slab model of the orthorhombic Pca21 Hf0.5Zr0.5O2 (001) surface (free-standing, 6 cation layers), polar axis c, Hf and Zr in alternate planes, 1×2 cell, with 2 × (OH⁻ added on the positive face and H⁺ added on the negative face), doped with 1 Be for Hf and 1 O vacancy per 53 Å² cell, dopants in the middle layers; one-shot HSE06 on r2SCAN+rVV10 orbitals and geometries (remark: not checked against measurements; the doped film is only metastable; includes a rearrangement of a face); solution energy (taking up wurtzite BeO and giving off monoclinic HfO2) 1.747 eV per Be